Calculated properties

1. B2 HfPt (110): DFT-r2SCAN work function 3.9 eV
2. SnGeO2 [Pc, monoclinic]: vdW-DF3-opt2 ΔH_f -1.4 eV per atom
3. AuPS4 [C2, monoclinic]: optB86b-vdW exfoliation energy (E_exf) 16.8 meV/Å²
4. RbAlMo2O8 [R-3, rhombohedral]: DFT-r2SCAN clamped-ion permittivity ε_∞ computed with the r2SCAN functional 2.95
5. BaAgP7 [P21/m, monoclinic]: r2SCAN+rVV10 average volume per atom 25 Å³ per atom
6. LiBiTeO6 [R3, rhombohedral]: optB86b-vdW mass density 5.93 g/cm³, decomposition energy ΔE_d (compound minus competing phases) 179 meV/atom
7. Zn4SiTe6 [C222]: r2SCAN+rVV10 average volume per atom 29 Å³ per atom
8. RbBF4 [Pnma, orthorhombic]: r2SCAN+U ΔSCF, scaled to measurement predicted lowest 4f → 5d excitation energy of Eu²⁺ 3.80 eV
9. PaHg3 [Fm-3m, cubic]: DFT-r2SCAN mass density 14.53 g/cm³, decomposition energy ΔE_d (compound minus competing phases) 57 meV/atom, cohesive energy of the solid 1.94 eV per atom, total DOS at the Fermi energy 0.88 per eV per atom
10. CrB-type ZrAl [Cmcm, orthorhombic]: DFT (LDA) mass density 5.23 g/cm³, total DOS at the Fermi energy 0.69 per eV per atom [measured: density = 5.02 g/cm³ (X-ray density, Guinier X-ray diffraction)]
11. Cs4S7 [P1]: r2SCAN+rVV10 average volume per atom 34 Å³ per atom
12. TlAlF6 [P42/m]: r2SCAN+rVV10 average volume per atom 11 Å³ per atom
13. Mo3B2S9 (10-11) [P-62m, hexagonal]: r2SCAN+rVV10 (remark: may be polar) γ_surf 1.4 J/m²
14. CuAu-ordered CuAlSe2 [P-4m2, tetragonal]: HSE06+D3 theoretical energy band gap 2.1 eV [measured: CuAlSe2 (chalcopyrite, I-42d): band gap = 2.7 eV (direct)]
15. ScFe2Si2 (001) [I4/mmm, tetragonal]: DFT-r2SCAN r2SCAN molecular adsorption energy of NH3 -1.10 eV
16. Yb3SiO (100) [Pnma, orthorhombic]: r2SCAN+rVV10 γ_surf 1.1 J/m²
17. BaSrAl6 [Pmm2, orthorhombic]: DFT-r2SCAN net magnetic moment μ 0.0 μB/atom
18. Ag2BeCl4 [Fd-3m, cubic]: PBE0 average volume per atom 21 Å³ per atom
19. Hg4OF6 [P-43m]: DFT-r2SCAN ΔH_f -1.3 eV per atom
20. LaGaGeO5 [Pbam, orthorhombic]: DFT-r2SCAN mass density 6.27 g/cm³, decomposition energy ΔE_d (compound minus competing phases) 13 meV/atom, cohesive energy of the solid 5.68 eV per atom
21. h-BN strained by (+3, +3)% with C in place of B at (1,1) and of N at (0,0) and (1,0) plus O in place of N at (0,-1): ΔSCF with r2SCAN T_1 energy above the ground state 2.56 eV
22. LaNi2Cu3 (10-10) [P6/mmm, hexagonal], ISPIN = 1: DFT-r2SCAN γ_surf 1.6 J/m²
23. LaRhGe2 (131) [Cmcm, orthorhombic]: learned potential, on a structure that it relaxed and DFT didn't ΔE_ads of C* (MLFF energy, MLFF-optimised geometry) 2.64 eV, energy of adsorption of CH3 from a machine-learning force field (MLFF) at the MLFF-relaxed geometry 0.51 eV, adsorption energy difference E_ads(C) − E_ads(CH3) from MLIP relaxations 2.13 eV
24. ReMnRh3 [I4mm, tetragonal]: DFT-r2SCAN maximum local magnetic moment 3.67 Bohr magnetons, μ_0M 0.00 T, abs(P(E_F)) 0.0 %, ferromagnetic stabilization energy relative to the lowest competing magnetic order -231 meV per magnetic atom